First-principles data

r2SCAN predicts that C2 Sn1 Te1 Zr4 (P-6m2) has an average volume per atom of 18.2 A^3/atom. r2SCAN+rVV10 gives C10H9AgF3N3O3S (P-1) an average QTAIM charge of F of -0.68 e. r2SCAN predicts that the Mg-Co-Ga compound MgCo3Ga2 (P4/mmm) has a plasma energy of 3.38 eV, a r.m.s. Fermi speed of 3.85 ×10⁵ m/s, a product of electrical resistivity ρ and carrier mean free path λ of 17.5 ×10⁻¹⁶ Ω m², a lowest free-carrier plasma energy of 2.99 eV, a highest plasma frequency ωp in any direction of 3.56 eV and a resistivity–mean free path product along the best axis of 16.1 ×10⁻¹⁶ Ω m². r2SCAN shifted to the HSE06 gap gives the zirconium palladium antimonide Zr3Pd4Sb4 (I-42m) a calculated E_onset − Eg of 0.50 eV, a direct absorption edge (α = 10 μm⁻¹) of 1.73 eV, an α at 589 nm (direct transitions only) of 40 per μm and an ideal solar cell efficiency for a 0.5 μm thick absorber with direct absorption only of 18.6 %. r2SCAN predicts that the calcium gold zinc germanide Ca2Au3ZnGe4 (P-4m2) has a Fermi-level density of states g(EF) in the presence of SOC of 0.30 per eV per atom. r2SCAN+rVV10 gives Sr2In2Bi2P (C2/m) an average QTAIM charge of Sr of 1.40 e, an average QTAIM charge of In of 0.16 e, an average QTAIM charge of Bi of -0.76 e and an average QTAIM charge of P of -1.59 e. r2SCAN + spin-orbit coupling predicts that the iron zirconium silicide Fe2ZrSi (Fm-3m) has a SO split-off energy of 0.035 eV, a valence-band spin-splitting energy of 0.00 meV, a valence-band linear Rashba/Dresselhaus spin-splitting coefficient of 0.00 eV Å, a conduction band spin-splitting energy of 0.00 meV and a CB spin-splitting coefficient α of 0.00 eV Å. r2SCAN+U predicts that the sodium nickel cobalt oxide Na4NiCo3O8 (R-3m) has a nickel site moment of 1.24 μB. r2SCAN+rVV10 gives ordered SrTe0.2Se0.8 (I4/m) an energy offset between the first and second valence bands of 0.00 eV. r2SCAN predicts that the zirconium niobium oxide ZrNb3O6 (R-3) has a magnitude of e²qQ/h at the Nb site of 38.9 MHz and a highest Nb NQR frequency of 6.37 MHz. HSE06 predicts that the cesium rubidium lanthanum chloride CsRb2LaCl6 (R3) has a calculated minimum direct energy gap of 6.63 eV and a calculated band gap with SOC of 6.45 eV. r2SCAN gives the Ba-Pd-Ag compound Ba3Pd2Ag4 (C2/m) an occupation n_5p per Ba atom of 6.0, an occupied Ba 5p band centre relative to EF of -13.82 eV, an occupation n_4d per Pd atom of 9.7, an occupied Pd 4d band centre relative to EF of -2.15 eV, an occupation n_4d per Ag atom of 9.9 and an occupied Ag 4d band centre relative to EF of -4.77 eV. r2SCAN gives the niobium iron germanide NbFeGe2 (P4/nmm) an elastic stiffness C11 of 248 GPa, an elastic stiffness C12 of 140 GPa, an elastic stiffness C13 of 98.4 GPa, an elastic stiffness C33 of 233 GPa, an elastic stiffness C44 of 92.9 GPa and an elastic stiffness C66 of 139 GPa. r2SCAN+U predicts that the sodium strontium molybdenum oxide Na3Sr2MoO6 (C2/m) has a main component Vzz of the EFG tensor at Sr of 7.65 ×10²¹ V/m², an asymmetry parameter of the electric field gradient at Sr of 0.37, a magnitude of e²qQ/h at the Sr site of 56.4 MHz, a highest Sr NQR frequency of 9.30 MHz, a main component Vzz of the EFG tensor at Mo of 15.3 ×10²¹ V/m² and an asymmetry parameter of the electric field gradient at Mo of 0.33. r2SCAN+rVV10 gives Cl6 Eu4 O1 (P6_3mc) a net magnetic moment μ of 2.55 μ_B/atom. r2SCAN+rVV10 gives Ag2 Cl8 I1 Na1 (P2/m) a main component Vzz of the EFG tensor at I of -183 ×10²¹ V/m², an asymmetry parameter of the electric field gradient at I of 0.02, a magnitude of e²qQ/h at the I site of 3040 MHz and a highest I NQR frequency of 912 MHz.